In2Ni4Sr in No. 140 | r2SCAN | E_form -0.18 eV/atom
MnSe8Ti4 in No. 119, neutral V_Se defect (4-fold site), 26-atom cell, from the pure elements | PBEsol | formation energy 1.84 eV